Simulation summary

Calculations on a neutral native sulfur interstitial in beta-NaS (P63/mmc, #194) (+1% biaxial strain in the (0001) plane, 32-atom supercell) with PBEsol yield a largest displacement magnitude among host-lattice atoms of 1.325 Å.

With PBE, we obtain for neutral boron in an interstitial position in B11 TiAu (32-atom supercell) a largest displacement magnitude among host-lattice atoms of 0.400 Å.

With PBEsol, we obtain for neutral oxygen in an interstitial position in fcc Ir (Fm-3m, #225) (27-atom supercell) a largest displacement magnitude among host-lattice atoms of 0.234 Å.

With r2SCAN, we obtain for neutral hydrogen in an interstitial position in AgO (P42/mmc, #131) (32-atom supercell) a largest displacement magnitude among host-lattice atoms of 0.077 Å.

Calculations on a neutral native tellurium interstitial in rhombohedral GeTe (32-atom supercell) with PBEsol yield a largest displacement magnitude among host-lattice atoms of 2.807 Å.

With PBE, we obtain for a neutral native manganese interstitial in Li2CdMn3O8 (R-3m, #166) (28-atom supercell) a largest displacement magnitude among host-lattice atoms of 1.181 Å.

Calculations on neutral hydrogen in an interstitial position in B20 NiSi (P213, #198) (32-atom supercell) with PBEsol yield a largest displacement magnitude among host-lattice atoms of 0.090 Å.

Calculations on neutral copper in an interstitial position in In3GaAs2Sb2 (Pm, #6) (32-atom supercell) with PBEsol yield a largest displacement magnitude among host-lattice atoms of 0.475 Å.

Calculations on a neutral Li interstitial in GaAlO3 (R3c) (40-atom cell) with PBEsol yield a largest displacement magnitude among host-lattice atoms of 0.290 Å.

With PBEsol, we obtain for neutral hydrogen in an interstitial position in Ga13C2 (R-3m, #166) (30-atom supercell) a largest displacement magnitude among host-lattice atoms of 1.284 Å.

Calculations on a neutral Mg interstitial in MgZn3O4 (P3m1) (32-atom cell) with r2SCAN (remark: doubtful: the cell, or its vacuum, may be too small for this result) yield a largest displacement magnitude among host-lattice atoms of 1.601 Å.

With r²SCAN+D3(BJ), we obtain for a neutral native tin interstitial in NbSnS4 (P3m1, #156) (24-atom supercell) a largest displacement magnitude among host-lattice atoms of 0.473 Å.

Calculations on a neutral native boron interstitial in GaBP2 (P3m1, #156) (36-atom supercell) with PBEsol yield a largest displacement magnitude among host-lattice atoms of 0.872 Å.

Calculations on a neutral native lanthanum interstitial in LaAuAl3 (I4mm, #107) (25-atom supercell) with PBE yield a largest displacement magnitude among host-lattice atoms of 0.810 Å.

Calculations on a neutral silicon vacancy (next to 1 C) in Si3CGe2 (Cm, #8) (30-atom supercell) with PBEsol yield a largest displacement magnitude among host-lattice atoms of 0.468 Å.

With PBEsol, we obtain for a neutral Li interstitial in GeSiO4 (C2221) (24-atom cell) a largest displacement magnitude among host-lattice atoms of 0.216 Å.

With PBE, we obtain for a neutral native titanium interstitial in Ti5Ge3 (P63/mcm, #193) (32-atom supercell) a largest displacement magnitude among host-lattice atoms of 0.254 Å.

With PBE, we obtain for neutral oxygen in an interstitial position in YScAlN3 (C2/m, #12) (36-atom supercell) a largest displacement magnitude among host-lattice atoms of 0.360 Å.

Calculations on a neutral native aluminum interstitial in BaFeNiAl9 (P-6m2, #187) (24-atom supercell) with PBEsol yield a largest displacement magnitude among host-lattice atoms of 2.381 Å.

Calculations on neutral copper in an interstitial position in TaMoS4 (P-6m2, #187) (24-atom supercell) with rev-vdW-DF2 yield a largest displacement magnitude among host-lattice atoms of 0.218 Å.

With r2SCAN, we obtain for a neutral Si interstitial in YScSi2O7 (C2) (33-atom cell) a largest displacement magnitude among host-lattice atoms of 1.268 Å.

Calculations on a neutral In interstitial in ScInNb2O8 (P2) (24-atom cell) with PBEsol yield a largest displacement magnitude among host-lattice atoms of 2.379 Å.

With rev-vdW-DF2, we obtain for a neutral tellurium vacancy (next to 3 Nb) in NbWTe4 (P-6m2, #187) (24-atom supercell) (remark: doubtful: a reported test of magnetic order or of stability may not show what is said of it) a largest displacement magnitude among host-lattice atoms of 0.434 Å.

Calculations on neutral hydrogen in an interstitial position in TaNbC2 (P3m1, #156) (36-atom supercell) with PBE yield a largest displacement magnitude among host-lattice atoms of 0.069 Å.

Calculations on a neutral native aluminum interstitial in Ag2AlGaTe4 (I-4, #82) (32-atom supercell) with r2SCAN yield a largest displacement magnitude among host-lattice atoms of 2.318 Å.

With PBEsol, we obtain for neutral hydrogen in an interstitial position in ThAu (Cmcm, #63) (+1.5% biaxial strain in the (001) plane, 24-atom supercell) a largest displacement magnitude among host-lattice atoms of 0.132 Å.

With PBE, we obtain for a neutral nitrogen vacancy (site 3 of 8) in SnGeSi4N8 (Pm, #6) (28-atom supercell) a largest displacement magnitude among host-lattice atoms of 0.541 Å.

Calculations on a neutral Si interstitial in Si (R-3m) (under +1% of biaxial strain in the (111) plane, 32-atom cell) with PBEsol yield a largest displacement magnitude among host-lattice atoms of 0.166 Å.

With PBEsol, we obtain for a neutral native aluminum interstitial in Hf4Al2CN (P-3m1, #164) (32-atom supercell) a largest displacement magnitude among host-lattice atoms of 0.894 Å.

With PBE+D3(BJ), we obtain for neutral copper in an interstitial position in Se (P3121, #152) (27-atom supercell) a largest displacement magnitude among host-lattice atoms of 0.450 Å.

Calculations on a neutral O interstitial in HfZr2S6 (P-3m1) (36-atom cell) with r²SCAN+D3(BJ) yield a largest displacement magnitude among host-lattice atoms of 0.919 Å.

Calculations on neutral lithium in an interstitial position in Cr2O3 (R-3c, #167) (40-atom supercell) with PBEsol yield a largest displacement magnitude among host-lattice atoms of 0.169 Å.